Simulation summary

Calculations on HfOsP [P-62m] with HSE06 (remark: not checked against measurements; the lattice has imaginary phonons at 295 K in one or more functionals) yield a ballistic conductance per area (across the (0001) plane) of 0.595 ×10¹⁵ S/m², a ballistic conductance per area (across the (10-10) plane) of 0.297 ×10¹⁵ S/m², a ballistic conductance per area (across the (11-20) plane) of 0.295 ×10¹⁵ S/m², a ballistic conductance per area (across the (10-11) plane) of 0.529 ×10¹⁵ S/m² and a ballistic conductance per area (mean over all planes) of 0.425 ×10¹⁵ S/m².
With r2SCAN+SOC, we obtain for LuAlSi [Cmcm] (remark: not checked against measurements) a ballistic conductance per area (across the (111) plane) of 0.453 ×10¹⁵ S/m² and a ballistic conductance per area (mean over all planes) of 0.401 ×10¹⁵ S/m².